Simulation summary

1. Ca3Zn2As2H4 (I4/mmm): r²SCAN with independent particles and r²SCAN's gap IPA optical dielectric constant 8.01, spread of the absorption onset energy E_onset between polarisations 0.38 eV
2. Li3Cu4S4 (P2/m): r²SCAN+rVV10 smallest principal plasma frequency ħω_p 0.76 eV, solar absorptance of a flat surface 71 %, Q_LSP (−ε′/ε″) at 633 nm 0.00, reflectivity at 633 nm 19 %